Calculated properties

Crystal; Symmetry; Case; Functional; Result
GaAlNAs; Pmn2_1, orthorhombic; -; OFR2; D(E) averaged from about 0.2 eV below to about 0.2 eV above E_F 0.074 states/eV per atom
SrZn2InGa intermetallic; Imm2, orthorhombic; (100) surface plane, 8.7 Å film; MS-PBEl; D(E) averaged from about 0.2 eV below to about 0.2 eV above E_F 0.437 states/eV per atom
HfPdAgIn intermetallic; F-43m, cubic; (110) surface plane, 9.3 Å film; PBEsol; D(E) averaged from about 0.2 eV below to about 0.2 eV above E_F 0.681 states/eV per atom
VMnFeAl intermetallic; F-43m, cubic; -; rev-vdW-DF2; "D(E) averaged from about 0.2 eV below to about 0.2 eV above E_F 0.748 states/eV per atom; mean Fermi velocity ⟨v_F⟩ 2.032 10⁵ m/s; DOS spin polarization near E_F -82.04 %; maximum local spin moment 0.817 μ_B"